Simulation summary

ωB97X-D3(BJ) run on an intermediate of the gas-phase ligand exchange WO2Cl2 + In(CH3)3 → WO2(CH3)Cl + In(CH3)2Cl, singlet, whose only reacting bonds are the old W-Cl and the new W-C finished: In-Cl bond distance (bond that forms during the reaction) = 3.72 angstrom, Mayer bond order of the In–Cl bond formed in the reaction = 0.00
ωB97X-D3(BJ) run on intermediate in the gas-phase ligand metathesis InH2Cl + BH3 → InH3 + BH2Cl, singlet, with both the old and the new bonds finished: r(In–Cl) of the scissile bond = 2.49 angstrom, Mayer bond order (MBO) of the In–Cl bond cleaved during the reaction = 0.48, r(B–H) of the scissile bond = 1.28 angstrom, Mayer bond order (MBO) of the B–H bond cleaved during the reaction = 0.66, In-H bond distance (bond that forms during the reaction) = 1.97 angstrom, Mayer bond order of the In–H bond formed in the reaction = 0.30
ωB97X-D3(BJ) run on Pt(CH3)Cl(CO)2···In(CH3)2Cl product complex formed by gas-phase ligand exchange between PtCl2(CO)2 and In(CH3)3, singlet finished: In-Cl bond distance (bond that forms during the reaction) = 2.43 angstrom, Mayer bond order of the In–Cl bond formed in the reaction = 0.71